Computed values

Within r2SCAN+rVV10, the etch step (*Si)SiI3 + I(g) → *Si• + SiI4(g) (I• breaking the last Si-Si back bond) on Si(111) with a full layer of H, one on each top Si atom (1.15 nm² cell) (remark: not checked against measurements; without the halogen atom's spin-orbit coupling) is found to have an adsorption energy before reaction (negative if bound) of -0.64 eV and a reaction energy (from the separated reactants to the separated products) of -0.30 eV.
Within rev-vdW-DF2, the hexagonal Ru (0001) surface (P6₃/mmc) (remark: not checked against measurements) is found to have a surface energy of 2.98 J/m2.
The reaction Hf(NEtMe)4 → Hf(NEtMe)3* + NEtMe* (Hf(NEtMe)4 = tetrakis(ethylmethylamido)hafnium) at a full inhibitor layer of butanethiol (bound by BuSH → C4H9S* + ½ H2; 6.1 per nm²) on bare Cu(111) surface (1.48 nm² cell, gas at 10 Pa) was studied in transition-state theory on rev-vdW-DF2//r2SCAN+rVV10 (remark: not checked against measurements; a higher saddle may lie on the way; a product has no bond to the surface, and might desorb; a surface atom is drawn up, over an unknown barrier; from a constrained structure, not a true saddle; includes a rearrangement of the surface; the product can fall back, so it assumes a further step that takes 1 s; the top may be a constrained point on the way into the layer; with estimated vibrations), where its log10 of the net rate per site in s⁻¹, ignoring competing reactions (150 °C) equals -33.3, its log10 of the net rate per site in s⁻¹, ignoring competing reactions (250 °C) equals -30.1 and its log10 of the net rate per site in s⁻¹, ignoring competing reactions (350 °C) equals -27.9.
an O–H⁺ bonded proton at the (100)-plane 180° domain wall in Pca2₁ orthorhombic ZrO₂ (with the tetragonal pattern reversed and the polar layers in register, charge +1, defect at (0.25, 0.75, 0.25) of the non-polar parent's cell, 3-fold O site, one defect per 51 Å² of wall, wall moving with oxygen crossing the cation plane) was studied in r2SCAN on r2SCAN+rVV10 geometries (remark: not checked against measurements; uncorrected for its images' field, which can attract the wall), where its barrier for the wall to step through the defect (easier direction) equals 0.000 eV, its barrier for the wall to step through the defect (harder direction) equals 0.174 eV, its highest overall climb for the wall to pass the defect (easier direction) equals 0.397 eV and its highest overall climb for the wall to pass the defect (harder direction) equals 0.401 eV.
Within r2SCAN + T-matrix and Boltzmann transport, B on As's site in zinc-blende AlAs (F-43m) (charge -2, no free-carrier scattering, 1e20 defects/cm³) (remark: this method missed its lab check on dopants that give free carriers; the defect's scattering is probably a little low) is found to have a lattice thermal conductivity at 200 K of 71.8 W/(m K), a lattice thermal conductivity at 400 K of 39.9 W/(m K) and a lattice thermal conductivity at 600 K of 27.6 W/(m K).
an isolated pair of neutral Cd and Cs atoms (lowest electronic state found, the interaction energy over the bare nuclei's repulsion) was studied in scalar-relativistic r2SCAN (remark: not checked against measurements), where its screening function (0.8 Å apart) equals 0.0156, its screening function (0.9 Å apart) equals 0.0112, its screening function (1 Å apart) equals 0.00788, its screening function (1.1 Å apart) equals 0.00558, its screening function (1.2 Å apart) equals 0.00400 and its screening function (1.3 Å apart) equals 0.00292.
tetragonal ZrCuSiP (P4/nmm) was studied in r2SCAN + Boltzmann transport with electron-phonon scattering (remark: this method missed its lab check), where its phonon-limited resistivity at 295 K (along a) equals 12.0 μΩ cm, its phonon-limited resistivity at 295 K (along c) equals 33.2 μΩ cm, its phonon-limited resistivity at 295 K (from the conductivity's mean over directions) equals 15.2 μΩ cm and its electron mean free path at 295 K, as ρλ over the phonon-limited resistivity equals 20.3 nm.
Within rev-vdW-DF2, the bond scission of adsorbed CH₂CO that gives CHCO* and H* on cobalt (0001) (remark: not checked against measurements) is found to have a reaction energy (each species adsorbed separately) of -0.52 eV.
Within optB88-vdW//r2SCAN+rVV10, the reaction [C6H17N2Si]* + HfCl4 → Cl* + [C6H17N2Si]HfCl3* at a full inhibitor layer of bis(dimethylamino)dimethylsilane (bound by SiMe2(NMe2)2 → SiC6H17N2* + ½ H2; 2.0 per nm²) on bare Mo(110) surface (1.54 nm² cell) (remark: not checked against measurements; an unconfirmed saddle) is found to have a transition-state energy (relative to the separated reactants) of 0.20 eV and an activation barrier (from the adsorbed state) of 0.84 eV.
Within DLPNO-CCSD(T)/CBS//B3LYP-D4 plus ωB97M-V/SMD solvation with no outer waters, the substitution of NH₃ for H₂O in aqueous [Pb(NH₃)₃(H₂O)₂]²⁺ to form [Pb(NH₃)₄(H₂O)]²⁺ (remark: the same calculation in ωB97M-V/SMD missed its lab check; the method's mean absolute error on like measurements is 9.5 log units) is found to have a log10 of the binding constant at 25 °C of 0.3.
Within B2GP-PLYP-D3(BJ)//ωB97X-D3(BJ), gaseous Zn(dmae) (name: (2-dimethylaminoethoxo)zinc) (remark: not checked against measurements) is found to have a vertical ionization energy of 6.90 eV, a vertical electron affinity of 0.62 eV, an adiabatic electron affinity (the anion is rearranged) of 1.17 eV and an anion vertical detachment energy (the anion is rearranged) of 2.04 eV.
NF₃ on am-SiO₂ with a surface Si-CH₃ concentration of 4.1×10¹⁴ cm⁻² (coverage 0.69 per nm², intact) was studied in r2SCAN+rVV10 (remark: one small patch, and a learned potential made the glass; at best metastable, as a reacted form is lower in r2SCAN+rVV10), where its deformation energy of the surface equals 0.01 eV, its deformation energy of the adsorbate equals 0.00 eV, its interaction energy of the deformed adsorbate and surface equals -0.35 eV, its nonlocal dispersion term of the adsorption energy equals -0.26 eV, its zero-point energy change on adsorption equals 0.02 eV and its highest harmonic wavenumber of the adsorbate equals 1040 cm-1.
gaseous TaBr2 was studied in ωB97M(2)//PBE0-D3(BJ) (remark: a ground state's spin is unsure), where its energy of the broken-symmetry doublet relative to the quartet equals 20.8 kJ/mol.
Within PBEsol ΔSCF on HSE06 geometries, an O atom (bonded to 2 Si at 1.61 to 1.64 Å with an angle of 137°; 2.6 Å from the defect's centre; 5.4 Å into the amorphous SiO2 from the interface) at an O vacancy (charge 0; 4.7 Å into the amorphous SiO2 from the interface) in a stack of SiO₂ on the (110) surface of Si₀.₇₅Ge₀.₂₅ constrained in plane to the silicon lattice (remark: atoms' shifts narrowly missed their lab check; one small model of the interface) is found to have a core-level O 1s binding-energy shift (relative to the mean line inside the amorphous SiO2 without the defect) of -0.11 eV, an initial-state part of the O 1s shift (relative to the mean line inside the amorphous SiO2 without the defect) of 0.14 eV and a final-state (screening) part of the O 1s shift (relative to the mean line inside the amorphous SiO2 without the defect) of -0.25 eV.
Within r2SCAN+rVV10, the band of the antisymmetric Si-N stretch of NH bonded to two Si (one mode per cell) at the reacting site after the step N-H* + SiH2I2 → N-SiH2I* + HI on β-Si₃N₄(0001) with 6.0 NH₂/nm² and 6.0 NH/nm² (1.5 nm² cell) (remark: not checked against measurements; the product may have lower forms) is found to have an infrared intensity (per cell, field normal to the surface) of 100 km/mol.
Within HISS, N on O's site in amorphous InGaZnO4 of low density (5.53 g/cm³) (at an O site originally bonded to Ga at 1.83 Å, Zn at 1.98 Å, In at 2.16 Å, Zn at 2.49 Å) (remark: a learned potential made the glass; not checked against measurements, and a related check on crystals missed; one site in one model) is found to have a reaction energy of filling the O vacancy (negative if favourable) (from ½N2, charge 0 when empty and -1 when filled, Fermi level at the conduction band minimum) of -0.47 eV and a reaction energy of filling the O vacancy (negative if favourable) (from ½N2, charge +2 when empty and -1 when filled, Fermi level at the conduction band minimum) of -2.03 eV.
A calcium-for-hafnium substitution in monoclinic HfO₂ (P2₁/c) was studied in r2SCAN, where its Bader charge of the Ca atom (defect charge 0) equals 1.57 e and its Bader charge of the Ca atom (defect charge -2) equals 1.56 e.
A phosphorus-for-oxygen substitution in sapphire (Al₂O₃) (charge +5, P relaxed off the site, like an interstitial beside a vacancy, no free-carrier scattering, 1e20 defects/cm³) was studied in r2SCAN + T-matrix and Boltzmann transport (remark: this method missed its lab check on dopants that give free carriers), where its mean phonon-defect scattering rate from the mass change alone (2 THz) equals 0.022 ns⁻¹, its mean phonon-defect scattering rate from the mass change alone (3 THz) equals 0.12 ns⁻¹, its mean phonon-defect scattering rate from the mass change alone (4 THz) equals 0.41 ns⁻¹, its mean phonon-defect scattering rate from the mass change alone (6 THz) equals 3.1 ns⁻¹, its mean phonon-defect scattering rate from the mass change alone (8 THz) equals 11 ns⁻¹ and its mean phonon-defect scattering rate from the mass change alone (12 THz) equals 26 ns⁻¹.
the gas-phase oxidative addition Rh(C2H4)Cp + HCl → RhH(C2H4)CpCl was studied in r2SCAN-D4//ωB97X-D3(BJ) (remark: the same calculation in ωB97M-V missed its lab check on transition metals' reaction enthalpies), where its reaction enthalpy at 298 K equals -151.8 kJ/mol.
Within LDA on r2SCAN+rVV10 geometries, a free-standing ZrO₂ slab (parent phase: monoclinic P21/c, orientation: (011), cation layers: 12) (bare) (remark: not checked against measurements) is found to have a surface energy (mean of both faces) of 1.69 J/m2, an energy relative to the bulk monoclinic (P21/c) phase of 333.6 meV per cation and a magnitude of the difference between its faces' vacuum levels of 0.00 eV.
Within r2SCAN+rVV10, SrTiO₃ (perovskite, 8 f.u. cell, 4 Sn in place of Ti) (one quasi-random cell, stress-free) (remark: not checked against measurements) is found to have an energy relative to 0.5 perovskite SrTiO3 + 0.5 perovskite SrSnO3 of 40.7 meV per formula unit.
gaseous PtO(CH3)2 was studied in PW6B95-D3(BJ)//ωB97X-D3(BJ), where its energy of the triplet relative to the singlet equals 17.2 kJ/mol.
Within transition-state theory on ωB97M-V//r2SCAN+rVV10, the reaction CH3* + H* → CH4(g) (recombinative desorption) at two bonded surface atoms (Ga-CH3 and As-H) on otherwise clean In0.5Ga0.5As(110) (1.46 nm² cell) (remark: r2SCAN+rVV10 missed its lab check on barriers; a higher saddle may lie on the way; one random arrangement of the alloy) is found to have a log10 of the rate constant of crossing the barrier in s⁻¹ (400 °C) of 0.1, a log10 of the rate constant of crossing the barrier in s⁻¹ (550 °C) of 2.5 and a log10 of the rate constant of crossing the barrier in s⁻¹ (700 °C) of 4.1.
Within PBEsol, In/F co-doped SrTiO₃ perovskite (1 In replacing Ti and 1 F replacing O per 8 f.u.) (lowest arrangement found, stress-free, space group P1, pseudocubic axes a ≤ b ≤ c) (remark: not checked against measurements) is found to have a lattice constant a of 3.919 Å, a lattice constant b of 3.920 Å, a lattice constant c of 3.944 Å, a volume per formula unit of 60.57 Å³, a mean bond angle at the anions that join octahedra of 165.5 degrees and a largest deviation of a cell angle from 90° of 0.2 degrees.